Calculated properties

Within r2SCAN+rVV10 shifted to the HSE06 gap, tetragonal Sn₂ZnCdAs₄ (space group I4̄) is found to have a RI at 589 nm (polarization ⊥ c) of 4.41 and a refractive index at 589 nm for light polarized along c of 4.37.
Magnéli phase Ti₆O₁₁ was studied in r2SCAN+U shifted to the HSE06 gap, where its n(589 nm) at 49° from the a axis equals 1.62, its refractive index at 589 nm in a direction 18° from the b axis equals 2.22 and its index of refraction at 589 nm for light polarized 29° from the c-axis equals 2.41.
monoclinic Ag₂SrBr₄ (space group C2/m) was studied in r2SCAN+rVV10 shifted to the HSE06 gap, where its 589 nm index of refraction with vibration direction approximately normal to (100) equals 1.92, its index of refraction at 589 nm for light polarized 3° from the c-axis equals 1.96 and its refractive index along the b axis at 589 nm equals 1.99.
Within r2SCAN shifted to the HSE06 gap, MgCr2O7 (space group P21) is found to have a 589 nm index of refraction with vibration direction approximately normal to (100) of 2.12, an index of refraction at 589 nm for light polarized 6° from the c-axis of 2.13 and a refractive index along the b axis at 589 nm of 2.17.